r²SCAN run on monoclinic Ca3CuAl3 (C2/m) finished: (ρλ)_max (worst transport axis) = 34.2 ×10⁻¹⁶ Ω m²